DFT results

Y2Se3 [C2/c] was studied in PET-OMat-S (machine-learned potential), where its enthalpy of formation equals -1.89 eV atom⁻¹.